First-principles data

## Al4Ir2Li in R-3m, no. 166
r2SCAN, from the optical spectrum results
plasma energy of the free electrons: 5.82 eV

## MgNi3Rh3P4 in P-6m2, (11-22) surface, no spin
r2SCAN results
work function: 4.44 eV

## Na2Li2Cu3Ge2C6 in P-3m1
PBEsol results
energy of formation: -0.08 eV per atom

## MoWCuO7 in P-1, no. 2
r2SCAN results
energy of formation: -1.86 eV per atom

## B3P2S in R-3m, no. 166
HSE06+D3 results
energy of formation: -0.44 eV per atom

## TaC (tantalum carbide) in P63/mmc, no. 194
r2SCAN results
energy above competing phases: 11 meV/atom
states at Fermi level: 0.24 per eV per atom

## Nb3C in Pmmn, no. 59
anisotropic Eliashberg theory in r2SCAN results
superconducting temperature by anisotropic Eliashberg theory in r2SCAN, with any correction for spin-orbit coupling: 0.2 K

## MgAl2S4 (magnesium thioaluminate) in Cmcm, no. 63
a learned potential, Reuss's bound at 300 K, on a structure that the potential relaxed and DFT didn't results
Reuss bulk modulus at 300 K by a learned potential: 30.8 GPa

## Ga2Mo3Nb2Ti in C2, no. 5
r2SCAN results
density: 8.64 g/cm³
energy above competing phases: 75 meV/atom
cohesive energy: 5.25 eV/atom
states at Fermi level: 0.95 per eV per atom

## IrLi2Si3 in P63/mmc, no. 194
Eliashberg theory (on r2SCAN's linear response, with PBEsol's spin-orbit correction) results
coherence length without defects in r2SCAN, with any correction for spin-orbit coupling: 222 nm
product of λ and the phonons' mean square energy in r2SCAN, with any correction for spin-orbit coupling: 492 meV²
logarithmic mean energy of the phonons that couple in r2SCAN, with any correction for spin-orbit coupling: 24.5 meV

## monoclinic tungsten dioxide in P21/c, no. 14
r2SCAN results
energy of formation: -2.10 eV per atom
observed: formation enthalpy = -590.1 kJ/mol

## TiW in C2/m
r2SCAN results
computed band gap: 0.00 eV

## BiRhLi in P63/mmc, no. 194
r2SCAN results
net moment: 0.00 μB per atom

## VZrPbAgO6 in R3m, no. 160
r2SCAN results
electronic permittivity by r2SCAN: 6.38

## AsP7 in R3, no. 146
HSE06 results
volume: 20.8 Å³ per atom

## In2HgTe4 in R3, no. 146, temperature: 600, bands: hse06, carriers: holes, doping: 19
phonons at Γ and the response to a field (r2SCAN+rVV10) results
static permittivity, as AMSET was given it: 12.7
polar phonon's effective energy: 13 meV